{"formula": "β-tin silicon(0 0 1) slab", "sg": "No. 141", "case": "film thickness 7.9 Å", "xc": "DFT-LDA", "surface energy [J/m²]": 1.13, "experimental value": "Si (Fd-3m): surface energy 1.24 J/m²"}
{"formula": "ordered Ta0.25Nb0.75As0.25P0.75(0 1 0) slab", "sg": "No. 8", "case": "film thickness 5.0 Å", "xc": "DFT (PBEsol)", "surface energy [J/m²]": 2.86}
{"formula": "sodium zinc antimonide (NaZnSb)", "sg": "No. 129", "case": "(1 0 0) surface plane, film thickness 11.0 Å", "xc": "PET-MAD-S 1.6 (machine-learned potential)", "surface energy [J/m²]": 0.45}
{"formula": "ordered Ta0.5Nb0.5C(11-20) slab", "sg": "No. 187", "case": "film thickness 4.5 Å", "xc": "RPBE", "remark": "doubtful: it includes the strain energy of another functional's geometry", "surface energy [J/m²]": 2.51}
{"formula": "ZrTi2N2O(1 1 0) slab", "sg": "No. 107", "case": "film thickness 6.6 Å", "xc": "PET-OMAD-S (machine-learned potential)", "surface energy [J/m²]": 1.06}
{"formula": "fluorite-type Al2Cu(1 1 0) slab", "case": "film thickness 8.1 Å", "xc": "PBE+D4", "remark": "doubtful: it includes the strain energy of another functional's geometry", "surface energy [J/m²]": 1.70}
{"formula": "α-LiBi(1 1 0) slab", "case": "film thickness 7.1 Å", "xc": "PET-MAD-S 1.6 (machine-learned potential)", "surface energy [J/m²]": 0.45}
{"formula": "HfZrTiN3(11-20) slab", "sg": "No. 156", "case": "film thickness 9.4 Å", "xc": "r2SCAN meta-GGA", "surface energy [J/m²]": 2.76}
{"formula": "K2NiF4-type potassium tetrafluoromanganate(II)", "case": "(0 0 1) surface plane, film thickness 19.7 Å", "xc": "MACE-MPA-0+D3(BJ) (machine-learned potential)", "surface energy [J/m²]": 0.27}
{"formula": "tetragonal BaNi2As2(1 0 1) slab", "case": "film thickness 7.7 Å", "xc": "DFT (PBEsol)", "surface energy [J/m²]": 0.77}
{"formula": "indium monotelluride (InTe)", "sg": "No. 194", "case": "(10-10) surface plane, film thickness 7.5 Å", "xc": "DFT-LDA", "remark": "doubtful: it includes the strain energy of another functional's geometry", "surface energy [J/m²]": 0.39}
{"formula": "marcasite LiO2", "sg": "Pnnm", "case": "(001) surface, 5.3 Å film", "xc": "DFT (PBEsol)", "remark": "doubtful: it includes the strain energy of another functional's geometry", "surface energy [J/m²]": 0.26}
{"formula": "ordered CdS0.5Se0.5(1 0 0) slab", "sg": "No. 31", "case": "film thickness 6.2 Å", "xc": "PET-OMAD-S (machine-learned potential)", "surface energy [J/m²]": 0.36}
{"formula": "ordered Hf0.8Zr0.2N(0 1 0) slab", "sg": "No. 71", "case": "film thickness 6.8 Å", "xc": "DFT (PBEsol)", "surface energy [J/m²]": 1.69}
{"formula": "ordered Mg0.5Zn0.5O(11-20) slab", "sg": "No. 156", "case": "film thickness 6.5 Å", "xc": "r2SCAN meta-GGA", "surface energy [J/m²]": 1.34}
{"formula": "FePtPd2Ni2(1 0 0) slab", "sg": "No. 5", "case": "film thickness 6.5 Å", "xc": "r2SCAN meta-GGA", "remark": "doubtful: it includes the strain energy of another functional's geometry", "surface energy [J/m²]": 1.66}
{"formula": "lutetium nickel borocarbide (LuNi2B2C)", "sg": "No. 139", "case": "(1 0 0) surface plane, film thickness 5.1 Å", "xc": "r2SCAN meta-GGA", "remark": "doubtful: it includes the strain energy of another functional's geometry", "surface energy [J/m²]": 2.51}
{"formula": "HfSiC2(11-20) slab", "sg": "No. 156", "case": "film thickness 8.2 Å", "xc": "DFT (PBE)", "remark": "doubtful: it includes the strain energy of another functional's geometry", "surface energy [J/m²]": 1.58}
{"formula": "ordered In0.25Ga0.5Al0.25P(0 1 0) slab", "sg": "No. 8", "case": "film thickness 5.9 Å", "xc": "DFT (PBEsol)", "surface energy [J/m²]": 0.79}
{"formula": "lithium hydride (LiH)", "sg": "No. 225", "case": "(1 1 0) surface plane, film thickness 18.3 Å", "xc": "LAK", "remark": "doubtful: it includes the strain energy of another functional's geometry", "surface energy [J/m²]": 0.77}
{"formula": "SrScSn2Si2(0 1 0) slab", "sg": "No. 38", "case": "film thickness 8.5 Å", "xc": "DFT (PBEsol)", "surface energy [J/m²]": 0.64}
{"formula": "zincblende cadmium telluride(1 1 0) slab", "case": "film thickness 6.9 Å", "xc": "DFT (PBE)", "surface energy [J/m²]": 0.27}
{"formula": "L12 Pt3Zn", "sg": "Pm-3m", "case": "(111) surface, 6.7 Å film", "xc": "DFT (PBEsol)", "surface energy [J/m²]": 1.77}
{"formula": "sodium thallide (NaTl)", "sg": "No. 227", "case": "(0 0 1) surface plane, film thickness 9.3 Å", "xc": "DFT (PBEsol)", "surface energy [J/m²]": 0.44}
{"formula": "Ag3Sn", "sg": "Pmmn", "case": "(100) surface, 7.2 Å film", "xc": "DFT (PBE)", "remark": "doubtful: it includes the strain energy of another functional's geometry", "surface energy [J/m²]": 0.53}
{"formula": "ordered Cs0.5Rb0.5Cl(10-10) slab", "sg": "No. 164", "case": "film thickness 16.0 Å", "xc": "r2SCAN meta-GGA", "remark": "doubtful: it includes the strain energy of another functional's geometry", "surface energy [J/m²]": 0.19}
{"formula": "cubic zirconium nitride(0 0 1) slab", "case": "film thickness 18.2 Å", "xc": "DFT (PBE)", "remark": "doubtful: it includes the strain energy of another functional's geometry", "surface energy [J/m²]": 1.32}
{"formula": "δ′-niobium nitride(10-10) slab", "case": "film thickness 5.2 Å", "xc": "PET-MAD-S 1.6 (machine-learned potential)", "surface energy [J/m²]": 2.23}
{"formula": "CaNi2As2", "sg": "I4/mmm", "case": "(100) surface, 6.2 Å film", "xc": "DFT-LDA", "surface energy [J/m²]": 1.34}
{"formula": "MnFe(1 1 0) slab", "sg": "No. 123", "case": "film thickness 6.9 Å", "xc": "DFT (PBEsol)", "remark": "doubtful", "surface energy [J/m²]": 3.82}
{"formula": "fcc strontium(0 0 1) slab", "case": "film thickness 9.0 Å", "xc": "RPBE", "remark": "doubtful: it includes the strain energy of another functional's geometry", "surface energy [J/m²]": 0.29}
{"formula": "potassium (K)", "sg": "No. 229", "case": "(1 1 0) surface plane, film thickness 11.2 Å", "xc": "PET-MAD-S 1.6 (machine-learned potential)", "surface energy [J/m²]": 0.11, "experimental value": "K (bcc, Im-3m): mean surface energy 0.149 J/m²"}